| Crystal | Space group | Case | Method | Remark | Result |
|---|---|---|---|---|---|
| VMg2N3(20-1) surface | C2/c | outermost layer VMg2N3, subsurface VMg2N3 | r²SCAN | - | tensile surface stress averaged over directions 2.4 N/m |
| barium tritelluride (BaTe3) | P-421m | N_Te defect, Wyckoff position 4e at (0.2, 0.7, 0.5) | HSE | - | transition level above valence band (+1/0) 0.18 eV; transition level below conduction band (+1/0) 1.31 eV; transition level above valence band (0/-1) 0.61 eV; transition level below conduction band (0/-1) 0.88 eV |
| rhombohedral samarium oxide fluoride | - | v_O defect, at the chemical potential limit most favorable to the defect | r2SCAN with HSE06 band edges | further charges may be stable | formation energy with Fermi level in mid gap -1.30 eV |
| chalcopyrite AgGaS2 | I-42d | (110) surface, ending in S over AgGa, from the bulk band edges | r²SCAN | - | ionization energy 6.1 eV |
| Pd3Ti2(110) surface | Cmcm | outermost layer Pd, subsurface Ti and Pd | r²SCAN | - | work function 4.0 eV |
| (GaxAl1−x)2Se3 (x = 0.875) | Cc | randomly substituted solid solution | r²SCAN | - | volume 25 Å³/atom |
| CuLaSe2 | P21/c | v_Se defect, Wyckoff position 4e (0.41, 0.11, 0.72), at the chemical potential limit most favorable to the defect | r2SCAN with HSE06 band edges | further charges may be stable | formation energy with Fermi level at valence band top (charge +2) 1.16 eV; formation energy with Fermi level at valence band top (charge +1) 2.22 eV; formation energy with Fermi level at valence band top (charge 0) 3.02 eV |
| CrTaSe4 | P2/m | - | r2SCAN+rVV10 | - | sizes of spin moments (with spin-orbit coupling, Cr) 2.78 μB |
| indium gallium zinc oxide (InGaZnO4) | P2/m | (v_Zn–Li_Zn) defect complex, atomically ordered alloy | HSE | the host may rearrange around Li_Zn–v_Zn(0) | transition level above valence band (0/-2) 1.63 eV; transition level below conduction band (0/-2) 1.35 eV |
| MgHg2S3 | Cmc21 | (100) surface, ending in HgS over MgS | r2SCAN+rVV10 | - | tensile surface stress averaged over directions 0.1 N/m |
| V2Mn2CsO7Cl(100) surface | Pma2 | outermost layer half a plane of Mn2Cl, subsurface O, from the bulk band edges | r2SCAN+U | - | electron affinity 3.2 eV |
| C9H7AgBF4N7 | P21/m | (001) surface, ending in 2 F over B, from the bulk band edges | HSE | - | ionization energy 7.2 eV |
| ordered Hf0.5Zr0.5O2 | Pc | (W_Hf–Sr_Hf) defect complex, atomically ordered alloy | PBE0 | some electrons of Sr_Hf–W_Hf(-5) may be the host's own; Sr_Hf–W_Hf(-5) may not be converged | transition level above valence band (-3/-5) 5.57 eV |
| SnMgCu2Te4(001) surface | I-4 | outermost layer half a plane of CuSn, subsurface 2 Te | r2SCAN+rVV10 | - | mean surface energy 0.61 J/m²; mean tensile surface stress averaged over directions 0.7 N/m |
| SrCu(OH)4·H2O | P2/c | (100) surface, ending in H over H and O, from the bulk band edges | r²SCAN | - | ionization energy 4.8 eV |
| ordered MgSe0.5S0.5 | R-3m | H_i defect | HSE | - | transition level above valence band (+1/-1) 2.11 eV; transition level below conduction band (+1/-1) 0.79 eV |